First-principles data

GLLB-SC gives Ti$_5$SiN$_8$ (No. 82) (uniaxial [100] strain of +2%) an electron effective mass of 1.28 m_e.

DFT (PBE) gives ordered GaP$_{0.5}$As$_{0.5}$ (No. 156) (+4.5% [11$\bar{2}$0]/[1$\bar{1}$00] shear strain) an electron effective mass of 0.06 m_e.